First-principles data

formula, case, functional, remark, result
a-Si3N4 surface bearing 4.3 NH2 groups and 4.3 NH groups per nm², "MoO2Cl2 adsorbed on a full inhibitor layer of CF3COOH (bound by CF3COOH + NH2* → C2O2F3* + NH3; 3.4 per nm²), less one molecule per cell,, 1.16 nm² cell, gas at 10 Pa", transition-state theory on HSE06-D3(BJ)//r²SCAN+rVV10, not checked against measurements; one patch of a glass that a learned potential made; the slab has a lower form; with estimated vibrations, "lg θeq for molecular adsorption at 400 °C, with no reactions considered -6.1"
bare W(110) slab, "tricarbonyl(trimethylenemethane)ruthenium adsorbed on a full inhibitor layer of butanethiol (bound by BuSH → C4H9* + S* + ½ H2; 2.7 per nm²), less one molecule per cell,, 1.48 nm² cell, gas at 10 Pa", transition-state theory on rev-vdW-DF2//r²SCAN+rVV10, "not checked against measurements; the inhibitors move aside, over an unknown barrier; with estimated vibrations", "lg θeq for molecular adsorption at 250 °C, with no reactions considered 0.0"
OH-terminated amorphous HfO2 (6.7 OH nm⁻²), "dimethylbis(methylcyclopentadienyl)hafnium adsorbed on a full inhibitor layer of butanethiol (bound by BuSH + OH* → C4H9S* + H2O; 3.3 per nm²), 1.19 nm² cell, gas at 10 Pa", transition-state theory on ωB97M-V//r²SCAN+rVV10, not checked against measurements; one patch of a glass that a learned potential made; with estimated vibrations, "lg θeq for molecular adsorption at 250 °C, with no reactions considered -6.1"
OH-terminated amorphous SiO2 (4.1 OH nm⁻²), "MoCl5 adsorbed on a full inhibitor layer of trimethoxy(propyl)silane (bound by Si(nPr)(OMe)3 + H* → SiC5H13O2* + CH4O; 2.8 per nm²), 1.45 nm² cell, gas at 10 Pa", transition-state theory on HSE06-D3(BJ)//r²SCAN+rVV10, not checked against measurements; one patch of a glass that a learned potential made; the slab has a lower form; with estimated vibrations, "lg θeq for molecular adsorption at 400 °C, with no reactions considered -8.9"
bare Ru(0001) slab, "HfI4 adsorbed on a full inhibitor layer of trimethoxy(propyl)silane (bound by Si(nPr)(OMe)3 → SiC6H15O3* + ½ H2; 1.9 per nm²), 1.57 nm² cell, gas at 10 Pa", transition-state theory on optB88-vdW//r²SCAN+rVV10, not checked against measurements; with estimated vibrations, "lg θeq for molecular adsorption at 250 °C, with no reactions considered -6.8"
bare Mo(110) slab, "HfCl4 adsorbed on a full inhibitor layer of 3-hexyne (bound by hexyne → C6H9* + ½ H2; 3.3 per nm²), 1.54 nm² cell, gas at 10 Pa", transition-state theory on rev-vdW-DF2//r²SCAN+rVV10, not checked against measurements; with estimated vibrations, "lg θeq for molecular adsorption at 250 °C, with no reactions considered -9.4"
bare Cu(111) slab, "butyltrihydroxysilane adsorbed, 0.88 nm² cell, gas at 10 Pa", transition-state theory on optB88-vdW//r²SCAN+rVV10, not checked against measurements; crowded by its periodic images, "lg θeq for molecular adsorption at 250 °C, with no reactions considered -4.8"
amorphous Al2O3 with 7.2 OH per nm², "iodoethane adsorbed, 1.11 nm² cell, gas at 10 Pa", transition-state theory on ωB97M-V//r²SCAN+rVV10, not checked against measurements; one patch of a glass that a learned potential made; the slab has a lower form, "lg θeq for molecular adsorption at 250 °C, with no reactions considered -6.4"
(2×1)-reconstructed Si0.5Ge0.5(100) with each dimer atom capped by one Cl, "Ge2H6 adsorbed, 1.22 nm² cell, gas at 10 Pa", transition-state theory on r²SCAN+rVV10, "not checked against measurements; a lower, reacted state exists; one random arrangement of the alloy", "lg θeq for molecular adsorption at 250 °C, with no reactions considered -9.8"
bare TiN(100) surface, "tricarbonyl(trimethylenemethane)ruthenium adsorbed on a full inhibitor layer of pyrrole (bound by pyrrole → C4H4N* + ½ H2; 3.9 per nm²), less one molecule per cell,, 1.78 nm² cell, gas at 10 Pa", transition-state theory on optB88-vdW//r²SCAN+rVV10, "not checked against measurements; the inhibitors move aside, over an unknown barrier; with estimated vibrations", "lg θeq for molecular adsorption at 250 °C, with no reactions considered -2.0"